Simulation summary

Crystal	Symmetry	Case	Method	Result
fluorite CdF2	Fm-3m	+2.4% biaxial strain in the (001) plane	DFT (PBEsol)	softest optical mode frequency at q = 0 (negative if unstable) 192.7 cm^-1
Zr2CP	P-3m1	-	r2SCAN meta-GGA	softest optical mode frequency at q = 0 (negative if unstable) 168.6 cm^-1; ab-plane electron-phonon resistivity at 300 K 105.7 μΩ cm; ρph(300 K) along c 127.9 μΩ cm; electron-phonon mass enhancement parameter λ 1.587; conduction-electron mean free path at 300 K 1.732 nm